crystal  space group  case  theory  remark  result
Cs2Sn2O3  R-3m, #166  barium-on-cesium substitution (Ba_Cs) (site 2 of 2), 6.25% Ba  HSE06  -  calculated largest energy gap near the Fermi level 1.507 eV; calculated highest occupied to lowest unoccupied eigenvalue gap 0.000 eV
AgCo2GaF8  Cmmm, #65  -  HSE06  not the ground state  calculated largest energy gap near the Fermi level 3.430 eV; calculated highest occupied to lowest unoccupied eigenvalue gap 3.430 eV; maximum spin magnetic moment on a single atom 2.728 Bohr magnetons
Pd3Au2Al  Cmmm, #65  (010) face, 18.6 Å film  OFR2  doubtful: it includes the strain energy of another functional's geometry  γ_surf 1.59 J/m2
Ta2AgF12  P-1, #2  two-dimensional structure, 1 layer  rVV10  -  work function Φ 8.87 eV
NiBi2O6  Pnnm, #58  neutral nickel vacancy defect (Vac_Ni), 36-atom cell  r2SCAN  -  DOS near EF (about ±0.4 eV) 0.229 states/eV per atom
WMo2VS8  P-6m2, #187  -  r²SCAN+rVV10  -  DOS near EF (about ±0.4 eV) 0.100 states/eV per atom; spin polarisation near the Fermi level -49.96 %; maximum spin magnetic moment on a single atom 0.950 Bohr magnetons
YSc2InN  P4/mmm, #123  neutral indium vacancy defect (Vac_In), 30-atom cell  optB88-vdW  -  DOS near EF (about ±0.4 eV) 0.678 states/eV per atom
ZrPd2Ag  P4/mmm  (110) surface, 7.3 Å film  vdW-DF-cx  -  work function Φ 4.18 eV
MgIrP  P31m  neutral P vacancy (next to 6 Ir and 3 Mg), 27-atom cell  r²SCAN+rVV10  -  DOS near EF (about ±0.4 eV) 0.236 states/eV per atom
K2RuBr6  C2/m, #12  (110) face, 11.7 Å film  PBEsol  -  DOS near EF (about ±0.2 eV) 0.625 states/eV per atom; spin polarisation near the Fermi level -99.85 %; maximum spin magnetic moment on a single atom 1.333 Bohr magnetons
PtAs  P6_3/mmc, #194  (10-10) face, 13.4 Å film  EV93  -  DOS near EF (about ±0.2 eV) 0.489 states/eV per atom
V3Ir4Al8  Pm-3m, #221  neutral aluminum interstitial (Al_i), 30-atom cell  PBEsol  -  DOS near EF (about ±0.4 eV) 0.520 states/eV per atom; spin polarisation near the Fermi level 47.75 %; net μ_spin per cell 14.42 Bohr magnetons; maximum spin magnetic moment on a single atom 1.882 Bohr magnetons